DFT results

DFT (r2SCAN) run on RbZnCl3 (P21, no. 4), neutral vacancy on the Zn sublattice, μ_Zn at the Zn-rich limit finished: formation energy = 4.66 eV
DFT (r2SCAN) run on gadolinium titanate pyrochlore, neutral vacancy on the O sublattice, μ_O at the O-rich limit finished: formation energy = 5.86 eV
DFT (r2SCAN) run on FeCo4Ni4 (I4/mmm, no. 139), neutral vacancy on the Co sublattice, μ_Co at the Co-rich limit finished: formation energy = 1.76 eV
DFT (r2SCAN) run on Cs2Pd3S4 (Fmmm, no. 69), neutral vacancy on the S sublattice, μ_S at the S-rich limit finished: formation energy = 2.28 eV
DFT (r2SCAN) run on sodium thioarsenite (P213, no. 198), neutral vacancy on the S sublattice, μ_S at the S-rich limit finished: formation energy = 2.29 eV
DFT (r2SCAN) run on Ca2ZrTiO6 (P21/m), neutral O vacancy, O-rich finished: formation energy = 5.30 eV
DFT (r2SCAN) run on SrAg4Al6 (P-6m2, no. 187), neutral vacancy on the Al sublattice, μ_Al at the Al-rich limit finished: formation energy = 0.67 eV
DFT (r2SCAN) run on HoTiO3Cl (C2/m, no. 12), neutral vacancy on the O sublattice, μ_O at the O-rich limit finished: formation energy = 5.71 eV
r2SCANh run on RhAsSe (P213, no. 198), neutral vacancy on the Se sublattice, μ_Se at the Se-rich limit finished: formation energy = 3.77 eV
DFT (r2SCAN) run on Ca4Sn4O11 (P1, no. 1), neutral vacancy on the O sublattice, μ_O at the O-rich limit finished: formation energy = 3.40 eV
DFT (r2SCAN) run on LiCrTi2N4 (Imma, no. 74), neutral vacancy on the N sublattice, μ_N at the N-rich limit finished: formation energy = 0.93 eV
DFT (r2SCAN) run on γ-Cu3SbS3, neutral vacancy on the S sublattice, μ_S at the S-rich limit finished: formation energy = 2.15 eV
DFT (r2SCAN) run on Mg2ZnTe3 (Cc, no. 9), neutral vacancy on the Zn sublattice, μ_Zn at the Zn-rich limit finished: formation energy = 3.29 eV
r2SCAN+rVV10 run on WTeSe (C2/m, no. 12), neutral vacancy on the W sublattice, μ_W at the W-rich limit finished: formation energy = 2.05 eV
DFT (r2SCAN) run on Cu4SnP10 (R3m), neutral Cu vacancy, Cu-rich finished: formation energy = 1.46 eV
DFT (r2SCAN) run on YAgTe2 (P-421m, no. 113), neutral vacancy on the Ag sublattice, μ_Ag at the Ag-rich limit finished: formation energy = 0.53 eV